DFT results

bare Cu(111) versus amorphous SiO2 with 4.1 OH per nm², initial uptake of (cyclopentadienyl)tris(dimethylamido)hafnium after the inhibitor benzenethiol (100 Pa; a layer with a one-molecule gap in each cell wherever it stays), precursor at 10 Pa
functional: transition-state theory on r2SCAN+rVV10 (no better than guessing on published processes)
remark: this method missed its lab check on sticking probabilities; first steps on ideal surfaces, not a film's selectivity; one patch of a glass that a learned potential made; the limits are for a further step that takes 1 s or no time; the slab has a lower form; this approach missed its lab check on selectivity; uptake on Cu(111) is rough
lower limit of log10 of the uptake-rate ratio Cu(111)/SiO2 at 150 °C: -33.8
lower limit of log10 of the uptake-rate ratio Cu(111)/SiO2 at 250 °C: -28.6
lower limit of log10 of the uptake-rate ratio Cu(111)/SiO2 at 350 °C: -25.0
upper limit of the log10 uptake-rate ratio Cu(111)/SiO2 at 150 °C: -25.0
upper limit of the log10 uptake-rate ratio Cu(111)/SiO2 at 250 °C: -21.5
upper limit of the log10 uptake-rate ratio Cu(111)/SiO2 at 350 °C: -19.0